crystal & case & theory & remark & TS energy shift, covered minus clean surface, gas-referenced [eV] \\
\hline
reaction Rh(cod)(Cp)* → Rh(cyclo[CCH2CH2CHCHCH2CH2CH])(Cp)* + H* on Rh(211) precovered with 7.9 NH per nm² & 1.78 nm² cell, cod: 1,5-cyclooctadiene & r2SCAN+rVV10//rev-vdW-DF2 & the same calculation in rev-vdW-DF2 missed its lab check on clean surfaces' barriers; the slab's lower magnetic state isn't used; it binds differently on the clean surface & 3.46 \\
the reaction N2H4* → NH2NH* + H* on Ru(0001) precovered with 1.3 chd per nm² & 1.59 nm² cell, chd: 1,3-cyclohexadiene & r2SCAN+rVV10//rev-vdW-DF2 & the same calculation in rev-vdW-DF2 missed its lab check on clean surfaces' barriers; the search may have missed a lower arrangement of the layer; the clean surface's cell may differ in width & 0.29 \\
reaction IrCp(CO)2* → IrCp(CO)* + CO* on Ir(111) precovered with 3.7 NH per nm² & cell cross-section 1.61 nm^2 & RPBE//rev-vdW-DF2 & the layer has a lower arrangement that the search missed; the search may have missed a lower arrangement of the layer; it binds differently on the clean surface & 1.27 \\
CH3CH2OH* dissociation to CH3CHOH* and H* on the PhEt-covered Mo(110) surface (1.7 PhEt/nm²) & 1.75 nm² cell, PhEt: ethylbenzene & rev-vdW-DF2 & this method missed its lab check on clean surfaces' barriers; the search may have missed a lower arrangement of the layer; the clean surface's cell may differ in width & 0.20 \\
the reaction AlH3(N(CH3)3)* → AlH3* + N(CH3)3* on Al/Ni-terminated NiAl(110) precovered with 3.0 Me-amd per nm² & 1.64 nm² cell, Me-amd: N,N'-dimethylacetamidinate & r2SCAN+rVV10//rev-vdW-DF2 & the same calculation in rev-vdW-DF2 missed its lab check on clean surfaces' barriers; getting through the layer probably has a higher barrier; it binds differently on the clean surface; the clean surface's cell may differ in width; the clean surface's value is doubtful & 1.16 \\
SiH3Cl(ads) → SiH3(ads) + Cl(ads) on NbSi2(10-12) (Si termination, Br precoverage 6.5 nm⁻²) & cell cross-section 1.53 nm^2 & RPBE//rev-vdW-DF2 & the surface itself rearranges; only an estimate, as no saddle converged; it binds differently on the clean surface & 1.82 \\
the reaction Mo(C6H6)* → Mo(cyclo[CCHCHCHCHCH])* + H* on Si-terminated Mo3Si(110) precovered with 17.7 Si per nm² & 1.35 nm² cell & RPBE//rev-vdW-DF2 & the barrier may be far too high, as the path may not begin at the reactant's lowest pose; the surface itself rearranges; the search may have missed a lower arrangement of the layer; the barrier may be too low, as DFT didn't follow the whole path; it binds differently on the clean surface & -0.50 \\